WS3 (space group Imma, orthorhombic) by DFT (PBEsol) => mean density of states in a window of roughly ±0.2 eV centred on EF 0.549 states/eV per atom
SrCaHfNbO6 (space group F-43m) by revTPSS => mean density of states in a window of roughly ±0.2 eV centred on EF 0.218 states/eV per atom
BiAg3 (space group Pmm2, orthorhombic) by rSCAN => mean density of states in a window of roughly ±0.2 eV centred on EF 0.293 states/eV per atom, Fermi-surface average of vF 9.844 10⁵ m/s
Pd3PtGe2Si2 (space group Pm, monoclinic) by DFT (PBEsol) => mean density of states in a window of roughly ±0.2 eV centred on EF 0.240 states/eV per atom
W2V (space group Fmmm, orthorhombic), +1.6% biaxial strain in the (001) plane, other dimensions held by DFT (PBEsol) => mean density of states in a window of roughly ±0.2 eV centred on EF 0.570 states/eV per atom, Fermi-surface average of vF 6.035 10⁵ m/s, energy relative to the unstrained structure 14.93 meV/atom, mean biaxial stress (tension positive) 9.621 GPa
Al7Co (space group P2/m, monoclinic), +3% biaxial strain in the (001) plane by DFT (PBEsol) => mean density of states in a window of roughly ±0.2 eV centred on EF 0.459 states/eV per atom, energy relative to the unstrained structure 11.18 meV/atom, mean biaxial stress (tension positive) 3.813 GPa
Si3Ge2Sn (space group P3m1) by DFT (PBE) => mean density of states in a window of roughly ±0.2 eV centred on EF 0.067 states/eV per atom
Al5Rh2Ni (space group Pmm2, orthorhombic) by r2SCAN meta-GGA => mean density of states in a window of roughly ±0.2 eV centred on EF 0.374 states/eV per atom
PtRu9 (space group P-6m2, hexagonal), -1.5% biaxial strain in the (10-10) plane by r2SCAN meta-GGA => mean density of states in a window of roughly ±0.2 eV centred on EF 0.821 states/eV per atom, mean biaxial stress (tension positive) -10.46 GPa
WZrN2 (space group P-3m1, trigonal) by LDA (VWN) => mean density of states in a window of roughly ±0.2 eV centred on EF 0.295 states/eV per atom
TaNb2N3 (space group Cm), +1.5% biaxial strain in the (001) plane by DFT (PBE) (remark: doubtful) => mean density of states in a window of roughly ±0.2 eV centred on EF 0.080 states/eV per atom
WN (space group P6_3/mmc, hexagonal) by DFT (PBE) => mean density of states in a window of roughly ±0.2 eV centred on EF 0.670 states/eV per atom, Fermi-surface average of vF 4.304 10⁵ m/s
Sn2AuCu3Ag2 (space group Pm, monoclinic) by DFT (PBE) => mean density of states in a window of roughly ±0.2 eV centred on EF 0.286 states/eV per atom
bct Sn (space group I4/mmm) by r2SCAN meta-GGA => mean density of states in a window of roughly ±0.2 eV centred on EF 0.516 states/eV per atom, Fermi-surface average of vF 15.71 10⁵ m/s, Hill shear modulus 10.94 GPa, E_Hill 30.63 GPa, C11 60.44 GPa, C12 39.40 GPa; vs measured: Sn (I41/amd): shear modulus 17.2 GPa; Sn (β, I41/amd): Young's modulus 54 GPa
CaBaSi4 (space group P2/m, monoclinic), +1% uniaxial strain along [010] by DFT (PBE) => mean density of states in a window of roughly ±0.2 eV centred on EF 0.202 states/eV per atom, energy relative to the unstrained structure 0.675 meV/atom, longitudinal stress in uniaxial tension (+) or compression (−) 0.860 GPa
AgGaO2 (space group P3m1) by r2SCAN+D4 (remark: doubtful) => mean density of states in a window of roughly ±0.2 eV centred on EF 0.101 states/eV per atom
ZrTi3Si4 (space group Pm), +1% biaxial strain in the (001) plane, other dimensions held by DFT-LDA => mean density of states in a window of roughly ±0.2 eV centred on EF 0.303 states/eV per atom, energy relative to the unstrained structure 2.873 meV/atom, mean biaxial stress (tension positive) 3.751 GPa
Si4GeC3 (space group P-43m, cubic), -3% biaxial strain in the (001) plane by DFT (PBE) => mean density of states in a window of roughly ±0.2 eV centred on EF 0.130 states/eV per atom, energy relative to the unstrained structure 22.12 meV/atom, mean biaxial stress (tension positive) -9.609 GPa
WTi2 (space group I4/mmm), +1.5% biaxial strain in the (001) plane by DFT (PBEsol) => mean density of states in a window of roughly ±0.2 eV centred on EF 1.760 states/eV per atom, Fermi-surface average of vF 2.569 10⁵ m/s, energy relative to the unstrained structure 4.141 meV/atom, mean biaxial stress (tension positive) 2.793 GPa
ReWS2Se2 (space group P3m1, trigonal) by optB88-vdW => mean density of states in a window of roughly ±0.2 eV centred on EF 0.497 states/eV per atom
NbCrO4 (space group Cmmm, orthorhombic), on the lattice of TiNbO4 by DFT (PBE) => mean density of states in a window of roughly ±0.2 eV centred on EF 0.201 states/eV per atom, spin polarization near EF 86.53 %, maximum site-projected spin moment 2.326 Bohr magnetons
Cu3AsSe2S2 (space group Cmm2, orthorhombic) by DFT (PBEsol) => mean density of states in a window of roughly ±0.2 eV centred on EF 0.261 states/eV per atom
CsCl-type AlSc, +2.4% biaxial strain in the (001) plane, other dimensions held by DFT (PBE) => mean density of states in a window of roughly ±0.2 eV centred on EF 0.465 states/eV per atom, Fermi-surface average of vF 4.567 10⁵ m/s, energy relative to the unstrained structure 10.68 meV/atom, mean biaxial stress (tension positive) 3.458 GPa
Pt2LaGeSi (space group Pmm2, orthorhombic), +3% biaxial strain in the (100) plane by DFT (PBE) => mean density of states in a window of roughly ±0.2 eV centred on EF 0.559 states/eV per atom, energy relative to the unstrained structure 21.84 meV/atom, mean biaxial stress (tension positive) 5.461 GPa